Calculated properties

Task: estimate the DFT (PBE) result for 4H-silicon carbide(101̄0) surface (slab thickness 5.4 Å, H-passivated).
Answer: film thickness t between the outermost non-hydrogen atom centers 4.434 Å and smallest separation between two non-hydrogen atoms 1.882 Å

Q: What does DFT (PBEsol) give for the (100) surface of ZrSiO4 (I-4m2) (9.3 Å film)?
A: The mean NN distance is 1.812 Å, the film thickness t from the outermost nuclear positions is 8.255 Å and the shortest interatomic distance is 1.642 Å.

Q: What does DFT (PBEsol) give for a neutral Sn vacancy in TiSn₃S₈ (No. 166) (supercell of 24 atoms)?
A: The average outward relaxation of the first-neighbor shell around the defect is -0.169 Å and the maximum atomic displacement in the host lattice is 0.875 Å.

Q: What does DFT-LDA give for In₂CTe(112̄0) surface (No. 160) (thickness t = 5.9 Å) (remark: doubtful: it includes the strain energy of another functional's geometry)?
A: The specific surface energy is 0.8 J m-2.